First-principles data

compound	symmetry	method	result
Fe2RhPdAl4	R-3m, rhombohedral	r2SCAN+rVV10	volume 12.7 A^3/atom
B2O2S	P1, triclinic	r²SCAN	density 1.68 g/cm3; energy above the lowest-energy combination of other phases 18 meV/atom; atomisation energy per atom 6.05 eV per atom
NiMoO3	R3c, rhombohedral	r2SCAN+U	magnetic moment 0.00 μ_B/atom
SiO	P2_1, monoclinic	r²SCAN	volume 14.9 A^3/atom